Computed values

Formula & Case & Method & Remark & Result \\
\hline
α-cristobalite SiO₂(101) with 4.9 Q³ silanols/nm² & C atom (in C12H15HfO; bonded to 3 C and Hf; one of 2 alike) of the adsorbed product of the step O-Hf(MeCp)2(OMe)* + H2O + H2O → O-Hf(MeCp)2(OH)* + MeOH + H2O (earlier: Hf(MeCp)2Me(OMe) binds at O-H and loses Me as CH4), areal coverage of 0.61 per square nanometer & PBEsol ΔSCF on r2SCAN+rVV10 geometries & not checked against measurements; the product may have lower forms & core-level C 1s binding-energy shift (relative to C bonded to 3 C and Hf in gaseous Hf(MeCp)2Me(OMe)) 0.49 eV \\
bare (1̄11) surface of monoclinic HfO₂ & C atom (bonded to 3 H and Al, and to Hf of the surface) of intact adsorbed AlMe2Cl, areal coverage of 0.76 per square nanometer & r2SCAN ΔSCF on r2SCAN+rVV10 geometries & not checked against measurements & C 1s core-level shift (CLS) referenced to C coordinated by 3 H and Al in the free AlMe2Cl molecule -1.12 eV; initial-state part of the C 1s shift (relative to C bonded to 3 H and Al in gaseous AlMe2Cl) 0.19 eV; final-state (screening) part of the C 1s shift (relative to C bonded to 3 H and Al in gaseous AlMe2Cl) -1.31 eV \\